orthorhombic HfTi2N2 (Immm, no. 71) by r2SCAN+rVV10 => ΔE_f -1.74 eV/atom
monoclinic PtAs (P21/c, no. 14) by DFT-r2SCAN => ΔE_f -0.38 eV/atom
orthorhombic Rb2TaF7 (Pmmn, no. 59) by DFT-r2SCAN => ΔE_f -3.46 eV/atom
YMg4Cu (Cmmm) by DFT-r2SCAN => ΔE_f -0.13 eV/atom
hexagonal HfPtAl (P-62m, no. 189) by DFT-r2SCAN => ΔE_f -1.11 eV/atom
CuV2O6 (P-1) by r2SCAN+U => ΔE_f -2.00 eV/atom
Ti3GaN (Cmcm) by DFT-r2SCAN => ΔE_f -1.18 eV/atom
Zr3Te2 (I4/mmm) by DFT-r2SCAN => ΔE_f -0.84 eV/atom
orthorhombic Ba2Zn5Ge3 (Ibam, no. 72) by DFT-r2SCAN => ΔE_f -0.41 eV/atom
rhombohedral strontium stannate (R-3, no. 148) by DFT-r2SCAN => ΔE_f -2.42 eV/atom
tetragonal CoBe4 (I4/m, no. 87) by OFR2 => ΔE_f -0.19 eV/atom
tetragonal BiSn4Te3 (I4/mmm, no. 139) by r2SCAN+rVV10 => ΔE_f -0.17 eV/atom
HgGa4Sb4Te (Cm) by DFT-r2SCAN => ΔE_f -0.22 eV/atom
orthorhombic PaVO5 (Pbcm, no. 57) by DFT-HSE06 => ΔE_f -3.09 eV/atom
tetragonal LaZrPt (P4/nmm, no. 129) by r2SCAN+D4 => ΔE_f -0.89 eV/atom
monoclinic Mn5PdS8 (C2/m, no. 12) by DFT-r2SCAN => ΔE_f -0.83 eV/atom
tetragonal CaNiSn3 (I4mm, no. 107) by DFT-r2SCAN => ΔE_f -0.36 eV/atom
cubic AuZnGa (F-43m, no. 216) by DFT-r2SCAN => ΔE_f -0.21 eV/atom
monoclinic Zr2NiGa3 (Cm, no. 8) by DFT-r2SCAN => ΔE_f -0.65 eV/atom
orthorhombic Li2PtO2 (Immm, no. 71) by DFT-r2SCAN => ΔE_f -1.47 eV/atom
orthorhombic ordered In0.25Ga0.75N (Pmn21, no. 31) by DFT-HSE06 => ΔE_f -0.38 eV/atom
monoclinic Bi3AsS3 (P21/m, no. 11) by r2SCAN+rVV10 => ΔE_f -0.27 eV/atom
Ca2Au6Si3 (P-62m) by DFT-r2SCAN => ΔE_f -0.51 eV/atom
monoclinic Ag2MgGeS4 (Pc, no. 7) by DFT-r2SCAN => ΔE_f -0.66 eV/atom